Computed values

compound, space group, theory, computed energy band gap [eV]
orthorhombic BaSn2Te3, "Pmc2_1, orthorhombic", DFT (LDA), 0.4